DFT results

With HSE06@PBE, we obtain for a neutral oxygen vacancy (VO) (site 1 of 2) in Mg₂GeSiO₆ in R3 (40-atom simulation cell) a calculated maximum gap around the Fermi energy of 4.036 eV and a calculated E_gap (HOMO-LUMO) of 4.036 eV. With LDA, we obtain for MnFeNi₂ in Pmmm (remark: not the ground state) a density of states within about 0.2 eV of the Fermi energy of 1.322 states/eV per atom, an average vF of 2.144 10⁵ m/s, a spin polarization around the Fermi energy of 31.91 % and a largest atomic spin magnetic moment of 2.299 μ_B. Calculations on As substituting for Se in Mg2SSe in P-4m2 (1 in 8) with PBEsol+D3(BJ) yield a calculated maximum gap around the Fermi energy of 1.820 eV and a calculated E_gap (HOMO-LUMO) of 0.000 eV. Calculations on a film with its surfaces parallel to the (110) planes of Ta (ca. 14 Å thick, outermost tantalum exchanged for molybdenum) with LDA yield a calculated bandgap energy of 0.00 eV.